The (001) facet of ordered Sn0.5Ge0.5O2 (No. 47) (9.8 Å film) was studied in HSE06, where its surface energy γ equals 1.13 J/m2.
Within r2SCAN, LaY4Ag (No. 123) is found to have a length of lattice vector a of 3.635 Å and a lattice constant c of 14.05 Å.
Within r2SCAN, P_N (site 1 of 5) in Ti3Cr3CN5 (No. 156) (1 in 20) (remark: not the ground state) is found to have a substitution energy E_sub of 4.51 eV.
Ag_Pb in SrYPb6 (No. 225) (1 in 24) was studied in MACE-MPA-0 (machine-learned potential), where its substitution energy E_sub equals 0.27 eV.
Within PET-OMat-S (machine-learned potential), Sr_Ba in BaCd2 (No. 74) (1 in 8) is found to have a substitution energy E_sub of 0.02 eV.
The (11-20) facet of MoAlN2 (No. 156) (4.5 Å film) was studied in r2SCAN, where its surface energy γ equals 1.50 J/m2.
As substituting for O (3-fold site) in HfNb3O6 (R-3) (1 in 24) was studied in PBEsol (remark: doubtful: the moment doesn't fit the electron count, so bands are partly filled on this k-mesh), where its net spin magnetisation per cell equals 0.783 Bohr magnetons and its largest local spin magnetic moment μ_spin equals 0.128 Bohr magnetons.
Within TASK, ordered Rb0.5Li0.5Br (No. 129) (remark: doubtful) is found to have a directionally averaged hole effective mass (harmonic mean) of 0.906 mₑ.
The (010) facet of Li3OsO4 (No. 12) (4.3 Å film) was studied in HSE06 (remark: not the ground state), where its calculated band gap equals 0.00 eV.
Within SCAN+rVV10, S_N in delta′-Ti2N (1 in 10) is found to have a density of states N(E) averaged over approximately EF ± 0.4 eV of 0.484 states/eV per atom.
A (110) film of ZrTiCoPd (about 8 Å thick (on the ordered crystal's own axes), with Ir for the outermost Co) was studied in HSE06, where its density of states N(E) averaged over approximately EF ± 0.2 eV equals 0.568 states/eV per atom.
V_Mg^{×} (site 4 of 7) in Mg14YSn (No. 38) (32-atom cell) was studied in r2SCAN, where its density of states N(E) averaged over approximately EF ± 0.4 eV equals 0.424 states/eV per atom.
A neutral Co vacancy in Hf2CoNiSi2 (R3m) (24-atom cell) was studied in HSE06, where its density of states N(E) averaged over approximately EF ± 0.4 eV equals 0.178 states/eV per atom, its spin polarization P close to the Fermi level equals -40.18 %, its net spin magnetisation per cell equals 2.819 Bohr magnetons and its largest local spin magnetic moment μ_spin equals 1.115 Bohr magnetons.
The (100) facet of Ag2Sn (No. 139) (7.3 Å film) was studied in HSE06, where its density of states N(E) averaged over approximately EF ± 0.2 eV equals 0.347 states/eV per atom.
Within HSE06, Nb_Pd (next to 9 Pd and 5 Ti) in Ti3Pd5 (No. 123) (1 in 20) is found to have a density of states N(E) averaged over approximately EF ± 0.4 eV of 0.520 states/eV per atom.
The (100) facet of Nb2Co2In (No. 127) (14.0 Å film) was studied in vdW-DF (remark: doubtful: it includes the strain energy of another functional's geometry), where its surface energy γ equals 2.02 J/m2.
HfAgZn (No. 189) was studied in MACE-MPA-0 (machine-learned potential), where its elastic stiffness constant C44 equals 42.39 GPa, its Poisson's ratio (Hill) equals 0.333, its polycrystalline longitudinal sound velocity equals 3.910 km s⁻¹, its transverse wave speed cT in a polycrystalline solid equals 1.955 km s⁻¹ and its elastic-constant Debye temperature TD equals 249.5 K.
Nb4GaGe (No. 124) was studied in PBEsol (remark: without LO-TO splitting), where its top zone-centre optical mode equals 312 1/cm.
Within r2SCAN, the (10-10) surface of TiNbSi (P-62m) (5.9 Å film) is found to have a density of states N(E) averaged over approximately EF ± 0.2 eV of 1.106 states/eV per atom.
BaPdGeSi2 (No. 107) was studied in HSE12s, where its calculated band gap equals 0.00 eV.
Within r2SCAN, the (11-20) facet of Hf3O (No. 182) (8.3 Å film) is found to have a workfunction of 3.50 eV.
Within LDA, TiPt8 (No. 139) is found to have a density of states N(E) averaged over approximately EF ± 0.2 eV of 0.928 states/eV per atom.
The (100) facet of Ag8Sn3 (No. 12) (13.6 Å film) was studied in r2SCAN+SOC, where its density of states N(E) averaged over approximately EF ± 0.2 eV equals 0.291 states/eV per atom.
Within PET-OMat-S (machine-learned potential), Ca3Ni4In4 (No. 217) (remark: without LO-TO splitting) is found to have a top zone-centre optical mode of 283 1/cm.